monoclinic YO2 (C2/m, #12)
functional: HSE06
lattice parameter a: 6.765 Å
b: 3.703 Å
cell parameter along the c axis: 6.173 Å
density: 5.223 g/cm3
average nearest-neighbor distance: 1.977 Å
cell angle beta (conventional cell): 96.21 degrees

monoclinic Pb4SnS5 (C2/m, #12), P replacing S (next to 5 Pb and 1 Sn), site fraction 1/15
functional: r²SCAN
lattice parameter a: 13.89 Å
b: 4.192 Å
cell parameter along the c axis: 10.27 Å
average bond length at the dopant site (6 nearest neighbors): 2.887 Å
volume change per atom: -1.124 %

orthorhombic MnFe4Co2 (Fmm2, #42), Ga replacing Co (site 2 of 2), with 25% gallium
functional: r²SCAN
remark: doubtful
lattice parameter a: 2.872 Å
b: 4.017 Å
cell parameter along the c axis: 28.43 Å
average bond length at the dopant site (8 nearest neighbors): 2.507 Å
volume change per atom: 3.358 %

hexagonal MgRu6As4 (P-6m2, #187), Fe replacing Ru (4-fold site), site fraction 1/18
functional: r²SCAN
lattice parameter a: 7.192 Å
cell parameter along the c axis: 3.664 Å
average bond length at the dopant site (4 nearest neighbors): 2.367 Å
volume change per atom: -0.774 %

SrSnS2 (Pmn21)
functional: HSE06
lattice parameter a: 4.168 Å
b: 11.92 Å
cell parameter along the c axis: 4.279 Å

tetragonal CsMnAs (P4/nmm, #129), Al replacing Mn, site fraction 1/8
functional: PBEsol
remark: doubtful: the cell's symmetry or starting geometry may have kept it from a lower structure
lattice parameter a: 4.128 Å
cell parameter along the c axis: 12.49 Å
volume change per atom: 2.320 %

BaUSi2O8 (Cmcm)
functional: PBEsol
lattice parameter a: 5.656 Å
b: 16.44 Å
cell parameter along the c axis: 7.661 Å

tetragonal Zr4PtSi (P4/mcc, #124), Ta replacing Zr, with 6.25% tantalum
functional: r²SCAN
lattice parameter a: 6.611 Å
cell parameter along the c axis: 5.409 Å
average bond length at the dopant site (15 nearest neighbors): 3.202 Å
volume change per atom: -1.126 %

cubic Ta15W (Pm-3m, #221), Nb replacing Ta (site 1 of 4), site fraction 1/30
functional: r²SCAN
lattice parameter a: 6.592 Å
average bond length at the dopant site (8 nearest neighbors): 2.882 Å
volume change per atom: -0.002 %

tetragonal CuCo2Te4 (I4_1/amd, #141), Sb replacing Te, site fraction 1/16
functional: r²SCAN
lattice parameter a: 7.564 Å
cell parameter along the c axis: 10.68 Å
average bond length at the dopant site (4 nearest neighbors): 2.562 Å
volume change per atom: -0.303 %

tetragonal PdGaAl (I4mm, #107), Sn replacing Ga, site fraction 1/9
functional: r²SCAN
lattice parameter a: 3.386 Å
cell parameter along the c axis: 8.035 Å
average bond length at the dopant site (10 nearest neighbors): 2.806 Å
volume change per atom: 2.490 %

monoclinic In3Al2NP4 (Cm, #8)
functional: HSE06
lattice parameter a: 12.97 Å
b: 3.921 Å
cell parameter along the c axis: 9.483 Å
density: 4.235 g/cm3
average nearest-neighbor distance: 2.255 Å
cell angle beta (conventional cell): 119.3 degrees

Nb3Al2C (P4132), Sc substituting for Nb, 1 in 12
functional: r²SCAN
lattice parameter a: 7.115 Å
average bond length at the dopant site (2 nearest neighbors): 2.261 Å
volume change per atom: 0.983 %

rhombohedral Sc4Ir2Rh (R-3m, #166)
functional: r²SCAN
lattice parameter a: 4.515 Å
cell parameter along the c axis: 22.08 Å
density: 8.525 g/cm3
average nearest-neighbor distance: 2.746 Å
smallest interatomic separation: 2.736 Å

PtNi5Sn2 (I4/mmm), In substituting for Sn, 1 in 8
functional: r²SCAN
lattice parameter a: 5.368 Å
cell parameter along the c axis: 7.378 Å
average bond length at the dopant site (12 nearest neighbors): 2.669 Å
volume change per atom: 0.022 %

trigonal Li2SrSe2 (P-3m1, #164)
functional: HSE06
lattice parameter a: 4.322 Å
cell parameter along the c axis: 7.131 Å
density: 3.734 g/cm3
average nearest-neighbor distance: 2.678 Å
smallest interatomic separation: 2.571 Å

monoclinic Cr2TiO4 (C2/c, #15), vanadium replacing Ti, site fraction 1/4
functional: r²SCAN
lattice parameter a: 8.070 Å
b: 8.012 Å
cell parameter along the c axis: 6.714 Å
average bond length at the dopant site (4 nearest neighbors): 1.803 Å
volume change per atom: -0.752 %

tetragonal HfRhNi2 (P4/mmm, #123), Ag replacing Rh, site fraction 1/8
functional: r²SCAN
lattice parameter a: 3.777 Å
cell parameter along the c axis: 3.806 Å
average bond length at the dopant site (12 nearest neighbors): 2.708 Å
volume change per atom: 0.551 %

orthorhombic Fe2Pd6Au (Fmmm, #69)
functional: r²SCAN
lattice parameter a: 3.929 Å
b: 11.44 Å
cell parameter along the c axis: 11.80 Å
density: 11.87 g/cm3
average nearest-neighbor distance: 2.668 Å
smallest interatomic separation: 2.638 Å

orthorhombic Rb2PtAs2 (Cmcm, #63)
functional: r²SCAN
lattice parameter a: 6.712 Å
b: 14.61 Å
cell parameter along the c axis: 6.318 Å
density: 5.530 g/cm3
average nearest-neighbor distance: 2.845 Å
smallest interatomic separation: 2.419 Å

chalcopyrite MgSiP2 (I-42d, #122), Ir replacing Mg, site fraction 1/10
functional: r²SCAN
lattice parameter a: 5.683 Å
cell parameter along the c axis: 10.14 Å
average bond length at the dopant site (4 nearest neighbors): 2.324 Å
volume change per atom: -1.512 %

monoclinic CoAgAl5 (Cm, #8)
functional: PBEsol
lattice parameter a: 4.927 Å
b: 2.846 Å
cell parameter along the c axis: 15.06 Å
density: 4.774 g/cm3
average nearest-neighbor distance: 2.630 Å
average bond length from Ag to its 6 closest atoms: 2.777 Å

tetragonal Mn2Ga5 (P4/mbm, #127)
functional: PBEsol
lattice parameter a: 8.695 Å
cell parameter along the c axis: 2.656 Å
density: 7.582 g/cm3
average nearest-neighbor distance: 2.591 Å
smallest interatomic separation: 2.560 Å
observed: a = 8.803, c = 2.694 Å (Mn2Hg5 type)

tetragonal InAl4N5 (I-4, #82), Ge replacing N (next to 3 Al and 1 In), site fraction 1/20
functional: r²SCAN
lattice parameter a: 7.170 Å
cell parameter along the c axis: 4.573 Å
average bond length at the dopant site (4 nearest neighbors): 2.324 Å
volume change per atom: 4.132 %